Task: estimate the HSE06 with spin–orbit coupling result for electrons in monoclinic Ag2GeIn2Se6 in #9.
Answer: Seebeck coefficient at 300 K (doping 1e+18 per cm³) -282 μV/K, Seebeck coefficient at 300 K (doping 1e+19 per cm³) -114 μV/K and Seebeck coefficient at 300 K (doping 1e+20 per cm³) -34 μV/K

Q: What does DFT-r2SCAN give for BaPdO3 in P63cm (remark: signs depend on the cell's orientation)?
A: The piezoelectric strain coefficient (d15) is -2.0 pC/N, the piezoelectric strain coefficient (d31) is -1.0 pC/N and the piezoelectric strain coefficient (d33) is -2.6 pC/N.

Q: What does r2SCAN with spin–orbit coupling give for holes in Yb4As2O in I4/mmm (remark: The undoped crystal's own electrons and holes change the coefficient by 10 μV/K or more up to 10²¹ per cm³ at 300 K, up to 10²¹ at 600 K and up to 10²¹ at 900 K, and the second set's often at heavier doping and lower temperature too. Those values, of which some even have their sign reversed, hang on the overlap, and on giving electrons and holes the same relaxation time. r2SCAN can close a real gap; The holes are so heavy that they may hop rather than move in bands, which the calculation assumes)?
A: The Seebeck coefficient at 900 K (doping 1e+18 per cm³) is -103 μV/K, the Seebeck coefficient at 900 K (doping 1e+19 per cm³) is -103 μV/K, the Seebeck coefficient at 900 K (doping 1e+20 per cm³) is -104 μV/K and the Seebeck coefficient at 900 K (doping 1e+21 per cm³) is -113 μV/K.

Task: estimate the DFT-r2SCAN result for tetragonal Ga2Hf in #141.
Answer: highest phonon energy 30 meV

Q: What does DFT-r2SCAN give for tetragonal Ba2ClInO3 in #129 (evaluated at temperature T = 300 K)?
A: The median speed (heat carriers along the worst direction) is 1.3 km/s and the median lifetime (heat carriers along the worst direction) is 14 ps.

Q: What does DFT-r2SCAN give for Pb2WO5 in C2/m?
A: The mean on site force constant (Pb) is 113 N/m, the mean on site force constant (W) is 1039 N/m and the mean on site force constant (O) is 225 N/m.

Task: estimate the r2SCAN+U result for layered perovskite potassium tetrafluoromanganate(II).
Answer: net moment 0.0 μB per atom

Q: What does DFT-r2SCAN give for M-type yttrium tantalate?
A: The static permittivity is 19.

Q: What does HSE06 with spin–orbit coupling give for costibite cobalt antimony sulfide in #31?
A: The undoped Seebeck coefficient with scattering by density of states (300 K) is 539 μV/K, the undoped Seebeck coefficient with scattering by density of states (600 K) is 359 μV/K and the undoped Seebeck coefficient with scattering by density of states (900 K) is 291 μV/K.

Task: estimate the r2SCAN+U result for tetragonal CaMnO8Se2 in #119 (evaluated at temperature T = 300 K).
Answer: frequency below which heat is carried (50%) 69 cm-1 and frequency below which heat is carried (90%) 297 cm-1

Q: What does DFT-r2SCAN give for hexagonal C3GaZr4 in #194 (remark: without LO-TO splitting)?
A: The top optical phonon is 626 cm⁻¹.

Q: What does r2SCAN+rVV10 give for tetragonal AlInMnTe4 in #82?
A: The rms displacement along one axis at 0 K (Mn) is 0.052 Å, the rms displacement along one axis at 0 K (In) is 0.043 Å, the rms displacement along one axis at 0 K (Al) is 0.056 Å and the rms displacement along one axis at 0 K (Te) is 0.043 Å.